* Zr4NbSiB2 (I4/mcm): r2SCAN meta-GGA largest atomic magnetic moment 0.12 Bohr magnetons, magnetisation μ0M 0.08 T, abs(P(EF)) 14 %, lowest energy among non-FM spin configurations, referenced to FM 2 meV per magnetic atom
* a-type KCuF3 (I4/mcm): HSE06 hybrid DFT largest atomic magnetic moment 0.81 Bohr magnetons, magnetisation μ0M 0.00 T, lowest energy among non-FM spin configurations, referenced to FM -28 meV per magnetic atom [experiment: ordered moment = 0.54 μB (tetragonal polytype, I4/mcm, for Cu)]
* NiCoO2 (P4/mmm, No. 123): r2SCAN+U largest atomic magnetic moment 2.58 Bohr magnetons, magnetisation μ0M 0.00 T, lowest energy among non-FM spin configurations, referenced to FM -88 meV per magnetic atom
* SrNiF4 (Cmc21): r2SCAN+U largest atomic magnetic moment 1.73 Bohr magnetons, magnetisation μ0M 0.00 T, lowest energy among non-FM spin configurations, referenced to FM -31 meV per magnetic atom
* CoAl2O4 (Fd-3m): DFT (PBE) largest atomic magnetic moment 2.34 Bohr magnetons, magnetisation μ0M 0.00 T, lowest energy among non-FM spin configurations, referenced to FM -25 meV per magnetic atom [experiment: ordered moment = 1.9 μB (spinel, for Co, collinear, along [001])]
* YMnNi4 (F-43m): r2SCAN meta-GGA largest atomic magnetic moment 4.14 Bohr magnetons, magnetisation μ0M 0.80 T, abs(P(EF)) 73 %
* Na3Co3Te2O12 (P-1, No. 2): r2SCAN+rVV10 (remark: the magnetic order is undecided) largest atomic magnetic moment 2.89 Bohr magnetons, magnetisation μ0M 0.22 T, lowest energy among non-FM spin configurations, referenced to FM 0.0 meV per magnetic atom
* Cs2LiOsO6 (Fmm2): r2SCAN meta-GGA largest atomic magnetic moment 0.81 Bohr magnetons, magnetisation μ0M 0.00 T, lowest energy among non-FM spin configurations, referenced to FM -2 meV per magnetic atom
* NaCoMn2O6 (Cm): DFT (PBE) largest atomic magnetic moment 2.44 Bohr magnetons, magnetisation μ0M 0.43 T, abs(P(EF)) 100 %, lowest energy among non-FM spin configurations, referenced to FM -86.3 meV per magnetic atom
* VO(OH) (vanadium oxyhydroxide) (Pnma, No. 62): r2SCAN+rVV10 (remark: the magnetic order is undecided) largest atomic magnetic moment 1.52 Bohr magnetons, magnetisation μ0M 0.68 T, abs(P(EF)) 100 %, lowest energy among non-FM spin configurations, referenced to FM 4 meV per magnetic atom
* KMn2F7 (Cmce, No. 64): r2SCAN+U largest atomic magnetic moment 3.16 Bohr magnetons, magnetisation μ0M 0.00 T, lowest energy among non-FM spin configurations, referenced to FM -1 meV per magnetic atom
* LiFe2F6 (C2, No. 5): r2SCAN+U largest atomic magnetic moment 4.09 Bohr magnetons, magnetisation μ0M 0.12 T, lowest energy among non-FM spin configurations, referenced to FM -50.8 meV per magnetic atom
* LiPt2 (P6_3/mmc, No. 194): r2SCAN meta-GGA largest atomic magnetic moment 0.17 Bohr magnetons, magnetisation μ0M 0.06 T, abs(P(EF)) 15 %, lowest energy among non-FM spin configurations, referenced to FM 1 meV per magnetic atom
* NiFe2F8 (C2/m, No. 12): r2SCAN+U largest atomic magnetic moment 4.03 Bohr magnetons, magnetisation μ0M 0.68 T, lowest energy among non-FM spin configurations, referenced to FM -45 meV per magnetic atom
* Lu2CuO4 (Cmce, No. 64): r2SCAN meta-GGA largest atomic magnetic moment 0.50 Bohr magnetons, magnetisation μ0M 0.00 T, lowest energy among non-FM spin configurations, referenced to FM -104.1 meV per magnetic atom
* RbFeF4 (rubidium tetrafluoroferrate(III)) (C2/c, No. 15): r2SCAN+U largest atomic magnetic moment 4.03 Bohr magnetons, magnetisation μ0M 0.00 T, lowest energy among non-FM spin configurations, referenced to FM -85 meV per magnetic atom